Simulation summary

According to DFT-PBEsol, vanadium incorporated on the W sublattice (site 2 of 3) in W<sub>7</sub>Mo<sub>5</sub> [Cmmm, No. 65] (on 1 of 14 sublattice sites) has a substitutional energy of -0.43 eV. According to DFT-r2SCAN, Mo substituting for Nb in Heusler NbCo2Al [Fm-3m] (1 in 8) has a substitutional energy of 0.79 eV. At the DFT-HSE06 level, the Bi<sub>Se</sub> defect (site 1 of 6) in MgCd<sub>2</sub>Se<sub>3</sub> [P1, No. 1] (on 1 of 12 sublattice sites) (remark: doubtful: it includes the strain energy of another functional's geometry) shows a substitutional energy of 3.37 eV. According to rMS-RPBEl, the Ta<sub>Se</sub> defect in 2H β-gallium(II) selenide (on 1 of 16 sublattice sites) (remark: doubtful: it includes the strain energy of another functional's geometry) has a substitutional energy of 5.75 eV. At the PET-OMat-S (machine-learned potential) level, the Cu<sub>Ni</sub> defect in MnFePtNi [Imm2, No. 44] (on 1 of 8 sublattice sites) shows a substitutional energy of 0.21 eV. According to DFT-HSE06, As substituting for Ge (site 1 of 5) in Sn5Ge5Si2 [P3m1] (1 in 15) (remark: doubtful: it includes the strain energy of another functional's geometry) has a substitutional energy of 0.38 eV. At the DFT-PBEsol level, Zr substituting for Ba (next to 4 Al and 8 Ga) in Ba2Ga3Al [Fmmm] (1 in 8) shows a substitutional energy of 1.27 eV. According to PET-OMat-S (machine-learned potential), the Mg<sub>Ba</sub> defect in Ba<sub>2</sub>LaTaO<sub>6</sub> [R-3, No. 148] (on 1 of 6 sublattice sites) has a substitutional energy of 1.96 eV. According to DFT-HSE06, the C<sub>B</sub> defect in W<sub>2</sub>NiB<sub>2</sub> [Immm, No. 71] (on 1 of 14 sublattice sites) (remark: doubtful: it includes the strain energy of another functional's geometry) has a substitutional energy of 2.31 eV. According to DFT-HSE06, the Hf<sub>Sc</sub> defect in Li<sub>2</sub>YScSe<sub>4</sub> [P2/m, No. 10] (on 1 of 4 sublattice sites) (remark: doubtful: it includes the strain energy of another functional's geometry) has a substitutional energy of 1.79 eV. According to PET-OMat-S (machine-learned potential), the Ti<sub>Cu</sub> defect in Cu<sub>3</sub>AsS<sub>4</sub> [P-43m, No. 215] (on 1 of 12 sublattice sites) has a substitutional energy of -2.20 eV. At the BLYP level, the Co<sub>Ni</sub> defect (14-fold site) in dinickel germanide (Ni<sub>2</sub>Ge) [P6<sub>3</sub>/mmc, No. 194] (on 1 of 24 sublattice sites) (remark: doubtful: it includes the strain energy of another functional's geometry) shows a substitutional energy of 0.29 eV. At the DFT-PBEsol level, Cd substituting for Li in NaLiPo [P4/nmm] (1 in 8) shows a substitutional energy of 1.87 eV. According to MS-PBEl, the Cd<sub>Ti</sub> defect in corundum-type titanium sesquioxide [R-3c, No. 167] (on 1 of 16 sublattice sites) (remark: doubtful: it includes the strain energy of another functional's geometry) has a substitutional energy of 4.16 eV. According to DFT-r2SCAN, P substituting for S (next to 1 Cu and 3 Ti) in Cu2CoTi3S8 [R-3m] (1 in 16) has a substitutional energy of 1.61 eV. According to SOGGA, the As<sub>S</sub> defect (site 1 of 4) in CsCrP<sub>2</sub>S<sub>7</sub> [C2, No. 5] (on 1 of 28 sublattice sites) (remark: doubtful: it includes the strain energy of another functional's geometry) has a substitutional energy of 1.77 eV.